First-principles data

3C-SiC, Sn substitutional on C (SnC), charge +2, 2 unpaired electrons, no free-carrier scattering, 1e20 defects/cm³
functional: PBEsol (partly with r2SCAN force constants) + T-matrix and Boltzmann transport
remark: the same calculation in r2SCAN missed its lab check on dopants that give free carriers; the defect's scattering is probably a little low; leaves out scattering by the defect's spin or reorientation; rough, as its electronic state depends on the k-points
defect contribution to the mean phonon scattering rate at 2 THz: 4.2 ns⁻¹
defect contribution to the mean phonon scattering rate at 3 THz: 630 ns⁻¹
defect contribution to the mean phonon scattering rate at 4 THz: 130 ns⁻¹
defect contribution to the mean phonon scattering rate at 6 THz: 160 ns⁻¹
defect contribution to the mean phonon scattering rate at 8 THz: 200 ns⁻¹
defect contribution to the mean phonon scattering rate at 12 THz: 160 ns⁻¹

β-Ga2O3 (C2/m), Pb on Ga's site, octahedral Ga site, charge +1, no free-carrier scattering, 1e20 defects/cm³
functional: HSE06 (partly with r2SCAN force constants) + T-matrix and Boltzmann transport
remark: the same calculation in r2SCAN missed its lab check on dopants that give free carriers; the defect's scattering is probably a little low; the longest shear waves are probably too slow
defect contribution to the mean phonon scattering rate at 1 THz: 0.57 ns⁻¹

zinc indium gallium oxide (ZnInGaO4) (R3m, No. 160), Pb substitutional on In (PbIn), ordered model, charge +1, no free-carrier scattering, 1e20 defects/cm³
functional: HSE06 (partly with r2SCAN force constants) + T-matrix and Boltzmann transport
remark: the same calculation in r2SCAN missed its lab check on dopants that give free carriers; the defect's scattering is probably a little low; the real, disordered material conducts heat much less well
defect contribution to the mean phonon scattering rate at 0.5 THz: 0.014 ns⁻¹
defect contribution to the mean phonon scattering rate at 1 THz: 0.24 ns⁻¹
defect contribution to the mean phonon scattering rate at 1.5 THz: 1.7 ns⁻¹
defect contribution to the mean phonon scattering rate at 2 THz: 13 ns⁻¹
defect contribution to the mean phonon scattering rate at 3 THz: 38 ns⁻¹
defect contribution to the mean phonon scattering rate at 4 THz: 47 ns⁻¹

wurtzite ZnO (P63mc, No. 186), N substitutional on O (NO), charge +1, 2 unpaired electrons, no free-carrier scattering, 1e20 defects/cm³
functional: r2SCAN + T-matrix and Boltzmann transport
remark: this method missed its lab check on dopants that give free carriers; the defect's scattering is probably a little low; leaves out scattering by the defect's spin or reorientation; sensitive to a small gap between the defect's levels
defect contribution to the mean phonon scattering rate at 1.5 THz: 10 ns⁻¹
defect contribution to the mean phonon scattering rate at 2 THz: 40 ns⁻¹
defect contribution to the mean phonon scattering rate at 3 THz: 39 ns⁻¹
defect contribution to the mean phonon scattering rate at 4 THz: 29 ns⁻¹

beta-Si3N4, C at an interstitial site (C(i)), charge -2, no free-carrier scattering, 1e20 defects/cm³
functional: PBEsol (partly with r2SCAN force constants) + T-matrix and Boltzmann transport
remark: the same calculation in r2SCAN missed its lab check on dopants that give free carriers; the defect's scattering is probably a little low; this method makes the pure crystal's conductivity far too high
defect contribution to the mean phonon scattering rate at 2 THz: 2.3 ns⁻¹
defect contribution to the mean phonon scattering rate at 3 THz: 22 ns⁻¹
defect contribution to the mean phonon scattering rate at 4 THz: 42 ns⁻¹
defect contribution to the mean phonon scattering rate at 6 THz: 120 ns⁻¹
defect contribution to the mean phonon scattering rate at 8 THz: 140 ns⁻¹
defect contribution to the mean phonon scattering rate at 12 THz: 140 ns⁻¹

bixbyite In2O3, Zn substitutional on In (ZnIn), C2-symmetric In site, neutral, 1 unpaired electron, 1e20 defects/cm³
functional: PBEsol (partly with r2SCAN force constants) + T-matrix and Boltzmann transport
remark: the same calculation in r2SCAN missed its lab check; leaves out scattering by the defect's spin or reorientation; the change in the bonds probably reaches beyond the atoms calculated; sensitive to a small gap between the defect's levels
defect contribution to the mean phonon scattering rate at 0.5 THz: 0.038 ns⁻¹
defect contribution to the mean phonon scattering rate at 1 THz: 0.53 ns⁻¹
defect contribution to the mean phonon scattering rate at 1.5 THz: 2.4 ns⁻¹
defect contribution to the mean phonon scattering rate at 2 THz: 7.3 ns⁻¹
defect contribution to the mean phonon scattering rate at 3 THz: 33 ns⁻¹
defect contribution to the mean phonon scattering rate at 4 THz: 37 ns⁻¹

C (Fd-3m), Re on C's site, charge +1, 2 unpaired electrons, no free-carrier scattering, 1e20 defects/cm³
functional: r2SCAN + T-matrix and Boltzmann transport
remark: this method missed its lab check on dopants that give free carriers; leaves out scattering by the defect's spin or reorientation
defect contribution to the mean phonon scattering rate at 4 THz: 240 ns⁻¹
defect contribution to the mean phonon scattering rate at 6 THz: 110 ns⁻¹
defect contribution to the mean phonon scattering rate at 8 THz: 49 ns⁻¹
defect contribution to the mean phonon scattering rate at 12 THz: 71 ns⁻¹
defect contribution to the mean phonon scattering rate at 16 THz: 160 ns⁻¹
defect contribution to the mean phonon scattering rate at 24 THz: 130 ns⁻¹

magnesium oxide (MgO) (Fm-3m, No. 225), Pd substitutional on Mg (PdMg), neutral, 2 unpaired electrons, 1e20 defects/cm³
functional: r2SCAN + T-matrix and Boltzmann transport
remark: this method missed its lab check; leaves out scattering by the defect's spin or reorientation
defect contribution to the mean phonon scattering rate at 2 THz: 1.4 ns⁻¹
defect contribution to the mean phonon scattering rate at 3 THz: 10 ns⁻¹
defect contribution to the mean phonon scattering rate at 4 THz: 81 ns⁻¹
defect contribution to the mean phonon scattering rate at 6 THz: 130 ns⁻¹
defect contribution to the mean phonon scattering rate at 8 THz: 49 ns⁻¹
defect contribution to the mean phonon scattering rate at 12 THz: 110 ns⁻¹

GaSb-I, Ta substitutional on Ga (TaGa), neutral, 2 unpaired electrons, 1e20 defects/cm³
functional: r2SCAN + T-matrix and Boltzmann transport
remark: this method missed its lab check; leaves out scattering by the defect's spin or reorientation
defect contribution to the mean phonon scattering rate at 0.5 THz: 0.15 ns⁻¹
defect contribution to the mean phonon scattering rate at 1 THz: 4.0 ns⁻¹
defect contribution to the mean phonon scattering rate at 1.5 THz: 66 ns⁻¹
defect contribution to the mean phonon scattering rate at 2 THz: 40 ns⁻¹
defect contribution to the mean phonon scattering rate at 3 THz: 5.7 ns⁻¹

wurtzite AlN (P63mc, No. 186), Fe at an interstitial site (Fe(i)), charge +3, 1 unpaired electron, no free-carrier scattering, 1e20 defects/cm³
functional: r2SCAN + T-matrix and Boltzmann transport
remark: this method missed its lab check on dopants that give free carriers; the defect's scattering is probably a little low; leaves out scattering by the defect's spin or reorientation
defect contribution to the mean phonon scattering rate at 2 THz: 0.78 ns⁻¹
defect contribution to the mean phonon scattering rate at 3 THz: 4.6 ns⁻¹
defect contribution to the mean phonon scattering rate at 4 THz: 17 ns⁻¹
defect contribution to the mean phonon scattering rate at 6 THz: 170 ns⁻¹
defect contribution to the mean phonon scattering rate at 8 THz: 140 ns⁻¹
defect contribution to the mean phonon scattering rate at 12 THz: 220 ns⁻¹

monoclinic ZrO2 (P21/c), interstitial Fe, charge +3, 3 unpaired electrons, no free-carrier scattering, 1e20 defects/cm³
functional: HSE06 (partly with r2SCAN force constants) + T-matrix and Boltzmann transport
remark: the same calculation in r2SCAN missed its lab check on dopants that give free carriers; the defect's scattering is probably a little low; leaves out scattering by the defect's spin or reorientation; the host's anharmonic force constants fit less well than usual
defect contribution to the mean phonon scattering rate at 1.5 THz: 4.6 ns⁻¹
defect contribution to the mean phonon scattering rate at 2 THz: 13 ns⁻¹
defect contribution to the mean phonon scattering rate at 3 THz: 82 ns⁻¹
defect contribution to the mean phonon scattering rate at 4 THz: 130 ns⁻¹
defect contribution to the mean phonon scattering rate at 6 THz: 180 ns⁻¹
defect contribution to the mean phonon scattering rate at 8 THz: 170 ns⁻¹

ZB InP, Ni at an interstitial site (Ni(i)), charge +1, 1 unpaired electron, no free-carrier scattering, 1e20 defects/cm³
functional: PBEsol (partly with r2SCAN force constants) + T-matrix and Boltzmann transport
remark: the same calculation in r2SCAN missed its lab check on dopants that give free carriers; the defect's scattering is probably a little low; leaves out scattering by the defect's spin or reorientation; from a small supercell, whose images affect the defect strongly; sensitive to a small gap between the defect's levels
defect contribution to the mean phonon scattering rate at 0.5 THz: 0.052 ns⁻¹
defect contribution to the mean phonon scattering rate at 1 THz: 2.4 ns⁻¹
defect contribution to the mean phonon scattering rate at 1.5 THz: 60 ns⁻¹
defect contribution to the mean phonon scattering rate at 2 THz: 56 ns⁻¹
defect contribution to the mean phonon scattering rate at 3 THz: 40 ns⁻¹

monoclinic HfO2 (P21/c), As on O's site, threefold O site, charge +1, As relaxed off the site, like an interstitial beside a vacancy, no free-carrier scattering, 1e20 defects/cm³
functional: r2SCAN + T-matrix and Boltzmann transport
remark: this method missed its lab check on dopants that give free carriers; the defect's scattering is probably a little low; the host's anharmonic force constants fit less well than usual
defect contribution to the mean phonon scattering rate at 1.5 THz: 22 ns⁻¹
defect contribution to the mean phonon scattering rate at 2 THz: 98 ns⁻¹
defect contribution to the mean phonon scattering rate at 3 THz: 92 ns⁻¹
defect contribution to the mean phonon scattering rate at 4 THz: 98 ns⁻¹
defect contribution to the mean phonon scattering rate at 6 THz: 130 ns⁻¹
defect contribution to the mean phonon scattering rate at 8 THz: 130 ns⁻¹

tetragonal rutile SnO2, Mg substitutional on Sn (MgSn), charge -1, 1 unpaired electron, no free-carrier scattering, 1e20 defects/cm³
functional: r2SCAN + T-matrix and Boltzmann transport
remark: this method missed its lab check on dopants that give free carriers; the defect's scattering is probably a little low; leaves out scattering by the defect's spin or reorientation; the change in the bonds probably reaches beyond the atoms calculated; sensitive to a small gap between the defect's levels
defect contribution to the mean phonon scattering rate at 1.5 THz: 2.5 ns⁻¹
defect contribution to the mean phonon scattering rate at 2 THz: 7.3 ns⁻¹
defect contribution to the mean phonon scattering rate at 3 THz: 81 ns⁻¹
defect contribution to the mean phonon scattering rate at 4 THz: 83 ns⁻¹
defect contribution to the mean phonon scattering rate at 6 THz: 110 ns⁻¹
defect contribution to the mean phonon scattering rate at 8 THz: 110 ns⁻¹

ZB InAs, Mo substitutional on In (MoIn), charge +1, 2 unpaired electrons, no free-carrier scattering, 1e20 defects/cm³
functional: HSE06 (partly with r2SCAN force constants) + T-matrix and Boltzmann transport
remark: the same calculation in r2SCAN missed its lab check on dopants that give free carriers; the defect's scattering is probably a little low; leaves out scattering by the defect's spin or reorientation
defect contribution to the mean phonon scattering rate at 0.5 THz: 0.033 ns⁻¹
defect contribution to the mean phonon scattering rate at 1 THz: 1.2 ns⁻¹
defect contribution to the mean phonon scattering rate at 1.5 THz: 14 ns⁻¹
defect contribution to the mean phonon scattering rate at 2 THz: 48 ns⁻¹

zinc-blende AlAs, Ge substitutional on As (GeAs), charge +1, 2 unpaired electrons, no free-carrier scattering, 1e20 defects/cm³
functional: PBEsol (partly with r2SCAN force constants) + T-matrix and Boltzmann transport
remark: the same calculation in r2SCAN missed its lab check on dopants that give free carriers; the defect's scattering is probably a little low; leaves out scattering by the defect's spin or reorientation; rough, as its electronic state depends on the k-points; sensitive to a small gap between the defect's levels
defect contribution to the mean phonon scattering rate at 0.5 THz: 0.074 ns⁻¹
defect contribution to the mean phonon scattering rate at 1 THz: 1.5 ns⁻¹
defect contribution to the mean phonon scattering rate at 1.5 THz: 11 ns⁻¹
defect contribution to the mean phonon scattering rate at 2 THz: 64 ns⁻¹
defect contribution to the mean phonon scattering rate at 3 THz: 74 ns⁻¹
defect contribution to the mean phonon scattering rate at 4 THz: 71 ns⁻¹

zinc-blende AlSb, Zn at an interstitial site (Zn(i)), neutral, 1e20 defects/cm³
functional: PBEsol (partly with r2SCAN force constants) + T-matrix and Boltzmann transport
remark: the same calculation in r2SCAN missed its lab check
defect contribution to the mean phonon scattering rate at 0.5 THz: 0.13 ns⁻¹
defect contribution to the mean phonon scattering rate at 1 THz: 5.3 ns⁻¹
defect contribution to the mean phonon scattering rate at 1.5 THz: 84 ns⁻¹
defect contribution to the mean phonon scattering rate at 2 THz: 50 ns⁻¹
defect contribution to the mean phonon scattering rate at 3 THz: 21 ns⁻¹